{"formula": "amorphous C44Si36H20 at 2.317 g/cm³", "xc": "r²SCAN+rVV10", "remark": "a learned potential made the glass; this method failed its lab check; its conductivities tend to be low", "Allen-Feldman thermal conductivity at 100 K [W/(m K)]": 0.407, "Allen-Feldman thermal conductivity at 150 K [W/(m K)]": 0.632, "Allen-Feldman thermal conductivity at 200 K [W/(m K)]": 0.794, "Allen-Feldman thermal conductivity at 250 K [W/(m K)]": 0.907, "Allen-Feldman thermal conductivity at 400 K [W/(m K)]": 1.09, "Allen-Feldman thermal conductivity at 500 K [W/(m K)]": 1.14}
{"formula": "amorphous Te₀.₆₇Ge₀.₂₄Ag₀.₀₉", "xc": "r²SCAN+rVV10", "remark": "a learned potential made the glass; this method failed its lab check; its conductivities tend to be low", "Allen-Feldman thermal conductivity at 600 K [W/(m K)]": 0.150}
{"formula": "amorphous C₇H₃ (1.951 g/cm3)", "xc": "r²SCAN+rVV10", "remark": "a learned potential made the glass; this method failed its lab check; its conductivities tend to be low", "Allen-Feldman thermal conductivity at 100 K [W/(m K)]": 0.405, "Allen-Feldman thermal conductivity at 150 K [W/(m K)]": 0.674, "Allen-Feldman thermal conductivity at 200 K [W/(m K)]": 0.922, "Allen-Feldman thermal conductivity at 250 K [W/(m K)]": 1.14, "Allen-Feldman thermal conductivity at 400 K [W/(m K)]": 1.60, "Allen-Feldman thermal conductivity at 500 K [W/(m K)]": 1.80}
{"formula": "amorphous Se₀.₆₈S₀.₂₇P₀.₀₅", "xc": "r²SCAN+rVV10", "remark": "a learned potential made the glass; this method failed its lab check; its conductivities tend to be low", "Allen-Feldman thermal conductivity at 100 K [W/(m K)]": 0.113, "Allen-Feldman thermal conductivity at 150 K [W/(m K)]": 0.117, "Allen-Feldman thermal conductivity at 200 K [W/(m K)]": 0.119, "Allen-Feldman thermal conductivity at 250 K [W/(m K)]": 0.120, "Allen-Feldman thermal conductivity at 400 K [W/(m K)]": 0.121, "Allen-Feldman thermal conductivity at 500 K [W/(m K)]": 0.121}
{"formula": "amorphous In48Zn26Zr26 oxide", "xc": "r²SCAN+rVV10", "remark": "a learned potential made the glass; this method failed its lab check; its conductivities tend to be low", "Allen-Feldman thermal conductivity at 100 K [W/(m K)]": 0.462, "Allen-Feldman thermal conductivity at 150 K [W/(m K)]": 0.617, "Allen-Feldman thermal conductivity at 200 K [W/(m K)]": 0.724, "Allen-Feldman thermal conductivity at 250 K [W/(m K)]": 0.797, "Allen-Feldman thermal conductivity at 400 K [W/(m K)]": 0.907, "Allen-Feldman thermal conductivity at 500 K [W/(m K)]": 0.939}
{"formula": "amorphous As27Ge22Te51", "xc": "r²SCAN+rVV10", "remark": "a learned potential made the glass; this method failed its lab check; its conductivities tend to be low", "Allen-Feldman thermal conductivity at 100 K [W/(m K)]": 0.130, "Allen-Feldman thermal conductivity at 150 K [W/(m K)]": 0.136, "Allen-Feldman thermal conductivity at 200 K [W/(m K)]": 0.138, "Allen-Feldman thermal conductivity at 250 K [W/(m K)]": 0.139, "Allen-Feldman thermal conductivity at 400 K [W/(m K)]": 0.140, "Allen-Feldman thermal conductivity at 500 K [W/(m K)]": 0.140}
{"formula": "amorphous Al₀.₇₆Hf₀.₂₄O₁.₆₂", "xc": "r²SCAN+rVV10", "remark": "a learned potential made the glass; this method failed its lab check; its conductivities tend to be low", "Allen-Feldman thermal conductivity at 100 K [W/(m K)]": 0.407, "Allen-Feldman thermal conductivity at 150 K [W/(m K)]": 0.644, "Allen-Feldman thermal conductivity at 200 K [W/(m K)]": 0.834, "Allen-Feldman thermal conductivity at 250 K [W/(m K)]": 0.977, "Allen-Feldman thermal conductivity at 400 K [W/(m K)]": 1.22, "Allen-Feldman thermal conductivity at 500 K [W/(m K)]": 1.30}
{"formula": "amorphous Ge50As12Te38", "xc": "r²SCAN+rVV10", "remark": "a learned potential made the glass; this method failed its lab check; its conductivities tend to be low", "Allen-Feldman thermal conductivity at 100 K [W/(m K)]": 0.163, "Allen-Feldman thermal conductivity at 150 K [W/(m K)]": 0.172, "Allen-Feldman thermal conductivity at 200 K [W/(m K)]": 0.176, "Allen-Feldman thermal conductivity at 250 K [W/(m K)]": 0.178, "Allen-Feldman thermal conductivity at 400 K [W/(m K)]": 0.180, "Allen-Feldman thermal conductivity at 500 K [W/(m K)]": 0.181}
{"formula": "amorphous As₀.₃₉Se₀.₃₁Ge₀.₃", "xc": "r²SCAN+rVV10", "remark": "a learned potential made the glass; this method failed its lab check; its conductivities tend to be low", "Allen-Feldman thermal conductivity at 100 K [W/(m K)]": 0.164, "Allen-Feldman thermal conductivity at 150 K [W/(m K)]": 0.176, "Allen-Feldman thermal conductivity at 200 K [W/(m K)]": 0.181, "Allen-Feldman thermal conductivity at 250 K [W/(m K)]": 0.183, "Allen-Feldman thermal conductivity at 400 K [W/(m K)]": 0.186, "Allen-Feldman thermal conductivity at 500 K [W/(m K)]": 0.187}
{"formula": "amorphous Hf₀.₇₂Sr₀.₂₈O₁.₇₂", "xc": "r²SCAN+rVV10", "remark": "a learned potential made the glass; this method failed its lab check; its conductivities tend to be low", "Allen-Feldman thermal conductivity at 100 K [W/(m K)]": 0.390, "Allen-Feldman thermal conductivity at 150 K [W/(m K)]": 0.516, "Allen-Feldman thermal conductivity at 200 K [W/(m K)]": 0.609, "Allen-Feldman thermal conductivity at 250 K [W/(m K)]": 0.675, "Allen-Feldman thermal conductivity at 400 K [W/(m K)]": 0.779, "Allen-Feldman thermal conductivity at 500 K [W/(m K)]": 0.811}
{"formula": "amorphous silicon-boron-nitrogen-hydrogen (52 at.% Si, 7 at.% B, 23 at.% N and 18 at.% H, 2.011 g/cm3)", "xc": "r²SCAN+rVV10", "remark": "a learned potential made the glass; this method failed its lab check; its conductivities tend to be low", "Allen-Feldman thermal conductivity at 600 K [W/(m K)]": 0.677}
{"formula": "amorphous aluminum silicon oxynitride (Si/(Al+Si) = 0.45, N/(N+O) = 0.3)", "xc": "r²SCAN+rVV10", "remark": "a learned potential made the glass; this method failed its lab check; its conductivities tend to be low", "Allen-Feldman thermal conductivity at 100 K [W/(m K)]": 0.499, "Allen-Feldman thermal conductivity at 150 K [W/(m K)]": 0.780, "Allen-Feldman thermal conductivity at 200 K [W/(m K)]": 0.992, "Allen-Feldman thermal conductivity at 250 K [W/(m K)]": 1.15, "Allen-Feldman thermal conductivity at 400 K [W/(m K)]": 1.42, "Allen-Feldman thermal conductivity at 500 K [W/(m K)]": 1.51}
{"formula": "amorphous Y₀.₇₂Al₀.₁₅Hf₀.₁₃O₁.₅₇", "xc": "r²SCAN+rVV10", "remark": "a learned potential made the glass; this method failed its lab check; its conductivities tend to be low", "Allen-Feldman thermal conductivity at 100 K [W/(m K)]": 0.462, "Allen-Feldman thermal conductivity at 150 K [W/(m K)]": 0.641, "Allen-Feldman thermal conductivity at 200 K [W/(m K)]": 0.763, "Allen-Feldman thermal conductivity at 250 K [W/(m K)]": 0.845, "Allen-Feldman thermal conductivity at 400 K [W/(m K)]": 0.968, "Allen-Feldman thermal conductivity at 500 K [W/(m K)]": 1.00}
{"formula": "amorphous As38In12Te50", "xc": "r²SCAN+rVV10", "remark": "a learned potential made the glass; this method failed its lab check; its conductivities tend to be low", "Allen-Feldman thermal conductivity at 100 K [W/(m K)]": 0.124, "Allen-Feldman thermal conductivity at 150 K [W/(m K)]": 0.129, "Allen-Feldman thermal conductivity at 200 K [W/(m K)]": 0.131, "Allen-Feldman thermal conductivity at 250 K [W/(m K)]": 0.132, "Allen-Feldman thermal conductivity at 400 K [W/(m K)]": 0.133, "Allen-Feldman thermal conductivity at 500 K [W/(m K)]": 0.133}
{"formula": "amorphous Ge15S70Te15", "xc": "r²SCAN+rVV10", "remark": "a learned potential made the glass; this method failed its lab check; its conductivities tend to be low", "Allen-Feldman thermal conductivity at 100 K [W/(m K)]": 0.134, "Allen-Feldman thermal conductivity at 150 K [W/(m K)]": 0.144, "Allen-Feldman thermal conductivity at 200 K [W/(m K)]": 0.149, "Allen-Feldman thermal conductivity at 250 K [W/(m K)]": 0.152, "Allen-Feldman thermal conductivity at 400 K [W/(m K)]": 0.155, "Allen-Feldman thermal conductivity at 500 K [W/(m K)]": 0.156}
{"formula": "amorphous Si92Sr8 oxide", "xc": "r²SCAN+rVV10", "remark": "a learned potential made the glass; this method failed its lab check; its conductivities tend to be low", "Allen-Feldman thermal conductivity at 600 K [W/(m K)]": 1.07}
{"formula": "amorphous Te₀.₅₈As₀.₃₄Sb₀.₀₈", "xc": "r²SCAN+rVV10", "remark": "a learned potential made the glass; this method failed its lab check; its conductivities tend to be low", "Allen-Feldman thermal conductivity at 600 K [W/(m K)]": 0.141}
{"formula": "amorphous Zn₀.₇₉Ga₀.₂₁O₁.₁", "xc": "r²SCAN+rVV10", "remark": "a learned potential made the glass; this method failed its lab check; its conductivities tend to be low", "Allen-Feldman thermal conductivity at 600 K [W/(m K)]": 0.819}
{"formula": "amorphous silicon strontium oxynitride (Sr/(Si+Sr) = 0.07, N/(N+O) = 0.67)", "xc": "r²SCAN+rVV10", "remark": "a learned potential made the glass; this method failed its lab check; its conductivities tend to be low", "Allen-Feldman thermal conductivity at 600 K [W/(m K)]": 1.45}
{"formula": "amorphous silicon lanthanum oxynitride (La/(Si+La) = 0.34, N/(N+O) = 0.26)", "xc": "r²SCAN+rVV10", "remark": "a learned potential made the glass; this method failed its lab check; its conductivities tend to be low", "Allen-Feldman thermal conductivity at 100 K [W/(m K)]": 0.344, "Allen-Feldman thermal conductivity at 150 K [W/(m K)]": 0.472, "Allen-Feldman thermal conductivity at 200 K [W/(m K)]": 0.565, "Allen-Feldman thermal conductivity at 250 K [W/(m K)]": 0.632, "Allen-Feldman thermal conductivity at 400 K [W/(m K)]": 0.752, "Allen-Feldman thermal conductivity at 500 K [W/(m K)]": 0.794}
{"formula": "amorphous Zn₀.₆₆Ga₀.₁₇Ge₀.₁₇O₁.₂₆", "xc": "r²SCAN+rVV10", "remark": "a learned potential made the glass; this method failed its lab check; its conductivities tend to be low", "Allen-Feldman thermal conductivity at 600 K [W/(m K)]": 0.850}
{"formula": "amorphous Se₀.₄₈Te₀.₃₂Ge₀.₂", "xc": "r²SCAN+rVV10", "remark": "a learned potential made the glass; this method failed its lab check; its conductivities tend to be low", "Allen-Feldman thermal conductivity at 100 K [W/(m K)]": 0.118, "Allen-Feldman thermal conductivity at 150 K [W/(m K)]": 0.123, "Allen-Feldman thermal conductivity at 200 K [W/(m K)]": 0.125, "Allen-Feldman thermal conductivity at 250 K [W/(m K)]": 0.126, "Allen-Feldman thermal conductivity at 400 K [W/(m K)]": 0.127, "Allen-Feldman thermal conductivity at 500 K [W/(m K)]": 0.127}
{"formula": "amorphous Y79Al16La5 oxide", "xc": "r²SCAN+rVV10", "remark": "a learned potential made the glass; this method failed its lab check; its conductivities tend to be low", "Allen-Feldman thermal conductivity at 100 K [W/(m K)]": 0.477, "Allen-Feldman thermal conductivity at 150 K [W/(m K)]": 0.651, "Allen-Feldman thermal conductivity at 200 K [W/(m K)]": 0.765, "Allen-Feldman thermal conductivity at 250 K [W/(m K)]": 0.840, "Allen-Feldman thermal conductivity at 400 K [W/(m K)]": 0.950, "Allen-Feldman thermal conductivity at 500 K [W/(m K)]": 0.981}
{"formula": "amorphous Ge31As28Se41", "xc": "r²SCAN+rVV10", "remark": "a learned potential made the glass; this method failed its lab check; its conductivities tend to be low", "Allen-Feldman thermal conductivity at 600 K [W/(m K)]": 0.176}
{"formula": "amorphous N-Si-B (30 at.% Si and 15 at.% B, balance N, 2.854 g/cm3)", "xc": "r²SCAN+rVV10", "remark": "a learned potential made the glass; this method failed its lab check; its conductivities tend to be low", "Allen-Feldman thermal conductivity at 600 K [W/(m K)]": 1.85}
{"formula": "amorphous Ti₀.₆₉Nb₀.₂Si₀.₀₆La₀.₀₅O₂.₀₈", "xc": "r²SCAN+rVV10", "remark": "a learned potential made the glass; this method failed its lab check; its conductivities tend to be low", "Allen-Feldman thermal conductivity at 100 K [W/(m K)]": 0.461, "Allen-Feldman thermal conductivity at 150 K [W/(m K)]": 0.666, "Allen-Feldman thermal conductivity at 200 K [W/(m K)]": 0.816, "Allen-Feldman thermal conductivity at 250 K [W/(m K)]": 0.924, "Allen-Feldman thermal conductivity at 400 K [W/(m K)]": 1.10, "Allen-Feldman thermal conductivity at 500 K [W/(m K)]": 1.16}
{"formula": "amorphous In₀.₅₁Ga₀.₃₂Al₀.₁₇Ox", "xc": "r²SCAN+rVV10", "remark": "a learned potential made the glass; this method failed its lab check; its conductivities tend to be low", "Allen-Feldman thermal conductivity at 100 K [W/(m K)]": 0.426, "Allen-Feldman thermal conductivity at 150 K [W/(m K)]": 0.566, "Allen-Feldman thermal conductivity at 200 K [W/(m K)]": 0.662, "Allen-Feldman thermal conductivity at 250 K [W/(m K)]": 0.729, "Allen-Feldman thermal conductivity at 400 K [W/(m K)]": 0.834, "Allen-Feldman thermal conductivity at 500 K [W/(m K)]": 0.866}
{"formula": "amorphous Ta50Ti29Al21 oxide", "xc": "r²SCAN+rVV10", "remark": "a learned potential made the glass; this method failed its lab check; its conductivities tend to be low", "Allen-Feldman thermal conductivity at 600 K [W/(m K)]": 0.932}
{"formula": "amorphous Ge₀.₅Se₀.₂₇Te₀.₁₈Sb₀.₀₅", "xc": "r²SCAN+rVV10", "remark": "a learned potential made the glass; this method failed its lab check; its conductivities tend to be low", "Allen-Feldman thermal conductivity at 100 K [W/(m K)]": 0.166, "Allen-Feldman thermal conductivity at 150 K [W/(m K)]": 0.176, "Allen-Feldman thermal conductivity at 200 K [W/(m K)]": 0.180, "Allen-Feldman thermal conductivity at 250 K [W/(m K)]": 0.182, "Allen-Feldman thermal conductivity at 400 K [W/(m K)]": 0.185, "Allen-Feldman thermal conductivity at 500 K [W/(m K)]": 0.185}
{"formula": "amorphous silicon aluminum oxynitride (Al/(Si+Al) = 0.34, N/(N+O) = 0.11)", "xc": "r²SCAN+rVV10", "remark": "a learned potential made the glass; this method failed its lab check; its conductivities tend to be low", "Allen-Feldman thermal conductivity at 600 K [W/(m K)]": 1.21}
{"formula": "amorphous Nb₀.₃₅Ti₀.₃₅Ta₀.₃O₂.₃₃", "xc": "r²SCAN+rVV10", "remark": "a learned potential made the glass; this method failed its lab check; its conductivities tend to be low", "Allen-Feldman thermal conductivity at 100 K [W/(m K)]": 0.408, "Allen-Feldman thermal conductivity at 150 K [W/(m K)]": 0.569, "Allen-Feldman thermal conductivity at 200 K [W/(m K)]": 0.685, "Allen-Feldman thermal conductivity at 250 K [W/(m K)]": 0.768, "Allen-Feldman thermal conductivity at 400 K [W/(m K)]": 0.908, "Allen-Feldman thermal conductivity at 500 K [W/(m K)]": 0.954}
{"formula": "amorphous InGaSnOx (In:Ga:Sn = 48:36:16)", "xc": "r²SCAN+rVV10", "remark": "a learned potential made the glass; this method failed its lab check; its conductivities tend to be low", "Allen-Feldman thermal conductivity at 600 K [W/(m K)]": 0.895}